First-principles data

According to DFT (LDA), Hf2RePt (P4/mmm) has a calculated bandgap of 0.0 eV.

According to DFT-r2SCAN, Ge2SSeTe2 (P2) has an E$_{onset}$ (α = 10 μm⁻¹) of 1.808 eV, a reflectance R at λ = 589 nm of 39.19 %, an index of refraction at 589 nm of 3.828, an imaginary part of the refractive index at 589 nm of 1.368, an index of refraction at 193 nm of 1.728 and an imaginary part of the refractive index at 193 nm of 1.987.